r²SCAN run on N-vacancy defect near the interface between SiO₂ and GaN(11̄00), GaN side of interface 1, d = 0.5 Å (remark: one site in one model; shallow levels aren't counted; the defect moves or rebonds away from this site; includes a wider rearrangement of the stack; the carrier is trapped on other atoms nearby) finished: stable defect charge state at E_F = E_C of GaN = 0.00 e